{"compound": "amorphous InGaZnO₄ surface with an OH density of 6.9 nm⁻²", "system": "reaction O-H* + O-GaMe2* → (O)2GaMe* + CH4 (later ligand exchange; following O-H* + GaMe3 → O-GaMe2* + CH4; the grafted Ga is bonded to two O of the surface), 1.16 nm² supercell", "method": "ωB97M-V//r²SCAN+rVV10", "remark": "r2SCAN+rVV10 missed its lab check on barriers; one patch of a glass that a learned potential made; other bonds change too; the ligand first passes to the surface, so it's no direct exchange", "forward barrier, highest climb from a minimum to a saddle point [eV]": 1.61, "barrier of the reverse reaction, largest rise from a local minimum to a saddle point [eV]": 1.09}
{"compound": "otherwise clean InP(111)A-2×2", "system": "reaction Cl* + H* → HCl(g) (recombinative desorption) at two bonded surface atoms (In-Cl and P-H), 1.80 nm² supercell", "method": "r²SCAN+rVV10", "remark": "this method missed its lab check on barriers", "activation barrier [eV]": 1.19, "Eb,rev referenced to the adsorbed products [eV]": 0.10, "overall activation energy, largest rise from any state to a later one, with desorption included [eV]": 1.46}